Simulation summary

Calculations on PdSeS (Cm) with r²SCAN+rVV10 yield a formation enthalpy of -0.3 eV atom⁻¹.